Task: estimate the r²SCAN+rVV10 result for LiSr$_2$AgO$_4$ (P4/mmm).
Answer: theoretical min. direct gap 1.074 eV